First-principles data

compound	symmetry	system	method	remark	result
SnS$_{2}$	-	isolated sheet, isotropic in-plane strain of +1.5%	PET-MAD-S 1.6 (machine-learned potential)	without LO-TO splitting	maximum zone-center phonon frequency (no LO-TO splitting) 358 cm-1
ZrS2	P21/c	-	PBEsol	-	mean first-shell distance at the S site 2.595 Å